Compound  Symmetry  System  Method  E_form [eV per atom]
MoTaGaO₇  P2₁/c  without spin polarization  r2SCAN+rVV10  -2.4
V5B2As  I4/mcm  -  PBEsol  -0.8
Sn₂Al₂O₅  P2₁  -  r2SCAN+rVV10  -2.5
Ti₃GaO₆  Pmma  -  r2SCAN+U  -2.9
Ni₃NbP₃  P2₁/m  without spin polarization  r2SCAN+rVV10  -0.6
Au₂Cu₃Ti  P4/mmm  -  r2SCAN  -0.2
BeTi₃O  Cmcm  -  r2SCAN  -1.3
CrGe₄  Pmma  -  r2SCAN  0.0
Ni2Cr3Te6  P-31m  -  r2SCANh  -0.4
K₅SiN₃  C2/m  without spin polarization  r2SCAN  -0.2
MgB₂O₄  C222  -  r2SCAN  -2.5
CuC  P6/mmm  -  r2SCAN+rVV10  0.3
TlSbSeS  P2₁/m  -  vdW-DF-cx  -0.3
BiGaO3  Pmc21  -  r2SCAN  -1.7
Nb₂LaO₆  C2/m  -  r2SCAN  -3.1
TlCsGe₂Te₃  P2₁3  -  r2SCANh  -0.4
Zn3O2S  P42/mnm  -  r2SCAN+rVV10  -1.3
TiAlYSrO₆  P2₁  -  r2SCAN  -3.5
Ta₇Zr₂Sc₂C₉  R-3m  -  r2SCAN  -0.8
TiGeRuO₆  P-1  -  r2SCAN  -2.1
Ta₂CoS₆  P2₁/m  -  r2SCAN+rVV10  -1.0
Co₂Sr₂N₃  Pmmm  -  r2SCAN  -0.4
Bi₂Ni₄S  P4/mmm  -  r2SCAN+rVV10  0.0
CuFe₂Mg₃Ge₃  P4/nmm  -  r2SCAN  -0.2